Computed values

compound	symmetry	system	theory	remark	defect formation energy [eV]
hexagonal GaNbC$_2$	P6$_3$mc	neutral Ga-on-Nb antisite defect, 32-atom supercell, elemental reference states	PW91	doubtful: it includes the strain energy of another functional's geometry	3.0
hexagonal WMoS$_2$Te$_2$	P$\bar{6}$m2	neutral S-on-W antisite defect, 24-atom supercell, elemental reference states	DFT (PBE)	doubtful: it includes the strain energy of another functional's geometry	4.7
hexagonal boron nitride	P$\bar{6}$m2	neutral B interstitial, supercell size: 36 atoms, chemical potential limit: B-rich	DFT-LDA	doubtful: it includes the strain energy of another functional's geometry	5.9
hexagonal CsVBr$_3$	P6$_3$/mmc	neutral Br vacancy, 30-atom supercell, elemental reference states	r2SCAN meta-GGA	not the ground state	3.7
tetragonal CdHg$_3$Se$_4$	P$\bar{4}$2m	neutral Cd interstitial, referenced to the elemental phases, 32 atoms per supercell, biaxial ε$_∥$ = -0.5% in (001)	AM05	doubtful: it includes the strain energy of another functional's geometry	1.0
rhombohedral PtTe	R$\bar{3}$m	neutral Te vacancy, supercell size: 28 atoms, chemical potential limit: Te-rich	DFT (PBE)	doubtful: it includes the strain energy of another functional's geometry	1.9
tetragonal Ag$_2$AlGaTe$_4$	I$\bar{4}$	neutral Al interstitial, 32-atom supercell, elemental reference states	PBE+D3(BJ)	doubtful: it includes the strain energy of another functional's geometry	0.8
β-diniobium nitride	P$\bar{3}$1m	neutral Nb vacancy, supercell size: 27 atoms, chemical potential limit: Nb-rich	DFT (PBEsol)	-	3.2
zinc-blende ZnS	-	neutral Zn interstitial, supercell size: 32 atoms, chemical potential limit: Zn-rich	PET-OMat-S (machine-learned potential)	-	3.6
HfMoCo4	F-43m	neutral Mo-on-Co antisite, 24-atom cell, from the pure elements	MACE-MPA-0 (machine-learned potential)	-	0.6
Ge$_2$SSe	-	neutral Se vacancy in a sheet, 32-atom supercell, elemental reference states	r2SCAN meta-GGA	doubtful: it includes the strain energy of another functional's geometry	1.9
orthorhombic TlGeI$_3$	Cmcm	neutral Ge-on-I antisite defect (site 2 of 2), 30-atom supercell, elemental reference states	r2SCAN meta-GGA	doubtful	3.1
NaSb	P21/c	neutral Na-on-Sb antisite (site 2 of 2), 32-atom cell, Sb-rich	r²SCAN+D4	doubtful: it includes the strain energy of another functional's geometry	1.5
orthorhombic CuAl$_4$	Immm	neutral Al vacancy (next to 8 Al and 4 Cu), supercell size: 35 atoms, chemical potential limit: Al-rich	PET-OMAD-S (machine-learned potential)	-	0.5
trigonal Sn$_2$GeSeTe$_2$	P3m1	neutral Sn vacancy (next to 6 Te), 24-atom supercell, elemental reference states	rSCAN	doubtful: it includes the strain energy of another functional's geometry	0.7
tetragonal carbon	I4$_1$/amd	neutral H in an interstitial position, referenced to the elemental phases, 32 atoms per supercell, biaxial ε$_∥$ = -1% in (001)	r2SCAN meta-GGA	doubtful: it includes the strain energy of another functional's geometry	5.8
trigonal ZrTiN$_2$	P3m1	neutral N vacancy, 36-atom supercell, elemental reference states	r2SCAN meta-GGA	-	3.3
Sr2CrO4Cl	Pbcm	neutral C interstitial, 32-atom cell, from the pure elements	r²SCAN+rVV10	doubtful: it includes the strain energy of another functional's geometry	3.8
vanadium aluminum carbide MAX phase	P6$_3$/mmc	neutral C-on-Al antisite defect, 32-atom supercell, elemental reference states	DFT-LDA	doubtful: it includes the strain energy of another functional's geometry	4.7
orthorhombic Ba$_4$Ti$_2$PtO$_{10}$	Cmce	neutral Li in an interstitial position, 34-atom supercell, elemental reference states	SevenNet-l3i5+D3(BJ) (machine-learned potential)	-	-0.9
rhombohedral CuZn	R$\bar{3}$m	neutral Cu vacancy, supercell size: 32 atoms, chemical potential limit: Cu-rich	DFT (PBEsol)	-	1.0
MgZnSn2O6	R3	neutral O vacancy (site 1 of 2), 40-atom cell, from the pure elements	DFT (PBE)	-	3.7
trigonal In$_3$GaSe$_2$S$_2$	P3m1	neutral S vacancy (site 1 of 2), 32-atom supercell, elemental reference states	DFT-LDA	doubtful: it includes the strain energy of another functional's geometry	2.7
rhombohedral Cd1 O6 Ti2 Zn1	No. 146	neutral Zn vacancy (VZn), 40-atom supercell, referenced to the pure elements	DFT (PBEsol)	-	5.7